Computed values

adsorbed cyclic CCCCHCH on the Ti5Si3(0001) surface exposing both Si and Ti by rev-vdW-DF2 (remark: this method missed its lab check; the program warned about an electronic state) → ΔE_form (ref. CH4(g) and H2(g)) 4.23 eV
clean GaN(10-10), O atom (bonded to O, and to Ga of the surface) of intact adsorbed O2, θ = 1.01 nm⁻² by r²SCAN+rVV10 → O–O bond length 1.48 Å, adsorbate–substrate bond distance d(O–Ga) 1.86 Å, z coordinate relative to the highest non-hydrogen atom of the slab without adsorbate 1.7 Å
short-circuited Mo(110)/HfO2(001)/Mo(110) capacitor with a polar Pca2_1 film, 8 cation planes thick, bcc Mo strained to fit the film, abrupt single-domain model, polarization counted from cubic fluorite, with 1/2 O added for each outermost cation at its top interface, polarized toward the top interface, planes counted from the interface that the polarization points away from by r²SCAN+rVV10 (remark: not checked against measurements) → layer-averaged cation Bader charge (cation layer 1) 2.44 e, layer-averaged cation Bader charge (cation layer 2) 2.66 e, layer-averaged cation Bader charge (cation layer 3) 2.66 e, layer-averaged cation Bader charge (cation layer 4) 2.66 e, layer-averaged cation Bader charge (cation layer 5) 2.66 e, layer-averaged cation Bader charge (cation layer 6) 2.66 e
bulk ZrF4 [C2/c], etch reaction ZrF4(s) + 4 H2O(g) → Zr(OH)4(g) + 4 HF(g) by HSE06-D3(BJ)//r²SCAN+rVV10 (remark: only r2SCAN+rVV10 has a lab check's verdict) → ΔE_overall per atom removed 4.52 eV
cubic BN (F-43m) with C on 3.12% of the B sites (2.7×10²¹ cm⁻³), periodic array of neutral dopants, at the undoped r2SCAN lattice, site symmetry 3m by DFT-r2SCAN (remark: not checked against measurements) → avg. NN bond length at the C atom 1.606 Å, smallest first-neighbour distance around carbon 1.459 Å, maximum nearest-neighbour distance of C 2.047 Å, C offset from the regular lattice position 0.31 Å, total moment μ_tot per dopant 1 μ_B, average bond length of the replaced host atom before doping 1.563 Å
amorphous 1:3:2 indium-gallium-zinc oxide, O atom (bonded to 1 In, 1 Ga and 2 Zn; 3.05 Å from the defect) at an O vacancy (charge +2; the missing O was bonded to 1 In and 2 Ga; nearest metals In at 2.2 Å, Ga at 2.4 Å, Ga at 2.8 Å, Ga at 2.9 Å and Zn at 3.0 Å) by DFT-r2SCAN (remark: not checked against measurements; a learned potential made the glass; without the cell's charged background, about 0.2 eV higher per unit of positive charge; with the core hole its sign may differ) → initial-state chemical shift of the O 1s binding energy from its mean in the defect-free film -0.04 eV, defect-induced initial-state shift in the O 1s binding energy of the same atom 0.03 eV
Cl on an inner site of S in free-standing monolayer TiS3 by DFT-HSE06 (remark: depends on the cell's size; a lower bound, as the guest's own compounds aren't counted; not checked against measurements) → energy of formation when neutral, titanium-rich, taking chlorine from Cl2 gas -1.53 eV, energy of formation when neutral, sulfur-rich, taking chlorine from Cl2 gas -0.04 eV
H/Nb(110) (single adatom) by transition-state theory on PBEsol with r²SCAN+rVV10's prefactor (remark: the same calculation in r2SCAN+rVV10 missed its lab check on barriers) → site-to-site jump frequency per path along the easiest direction at 25 °C 2e+08 s⁻¹, site-to-site jump frequency per path along the easiest direction at 100 °C 1.9e+09 s⁻¹, site-to-site jump frequency per path along the easiest direction at 250 °C 2.6e+10 s⁻¹, site-to-site jump frequency per path along the easiest direction at 400 °C 1.1e+11 s⁻¹
HfO2 [Pca21], Sc on Hf's site next to Si on Hf's site, charge -2, spin 1/2, about C1 symmetry, nucleus: O with 3 Hf at 2.08 to 2.14 Å, 2.65 Å from the atom with the most spin by DFT-HSE06 (remark: the electron may be partly the host's own) → isotropic ¹⁷O hyperfine constant A_iso -45.8 MHz, axial component of the ¹⁷O hyperfine tensor, (A∥ − A_iso)/2 -4.64 MHz, e²qQ/h for ¹⁷O -1.34 MHz, asymmetry parameter η 0.74, integrated spin magnetization in the atom's Voronoi volume 0.050 electrons, net s-electron spin within the atom's projector augmented-wave sphere 0.005 electrons
baddeleyite (ZrO2), scandium–carbon defect pair (ScZr–CO), charge 0, spin 1/2, on the O site with 3 Zr at a mean 2.09 Å, about C1 symmetry, nucleus: Sc with 6 O at 2.07 to 2.26 Å and 1 C at 2.30 Å, part of the defect, 2.3 Å from the atom with the most spin by DD-PBE0 on HSE06 geometries (remark: transition-metal guests' couplings missed their lab check; this charge is never the stable one) → scandium-45 isotropic hyperfine constant 1.22 MHz, ⁴⁵Sc dipolar hyperfine coupling constant T (A∥ = a_iso + 2T) 8.05 MHz
bare (10-10)-oriented β-Si3N4 surface, surface N atom (bonded to 3 Si; 2.0 Å below the adsorbate-free surface's top heavy atom) beside reacted acetylacetone (enol) (split into C5H7O2 (on Si) and H (on N)), θ = 0.76 nm⁻² by r²SCAN+rVV10 (remark: other products may be lower) → minimum bond distance r_min(N–Si) 1.73 Å, longest N–Si bond 1.74 Å
Si(CH3)3Cl/TiC(100) (clean surface), undissociated, 0.82 molecules/nm² by vdW-DF2 (remark: the same calculation in r2SCAN+rVV10 missed its lab check; at best metastable, as a reacted form is lower in r2SCAN+rVV10) → adsorption energy E_ads (negative = exothermic) -0.48 eV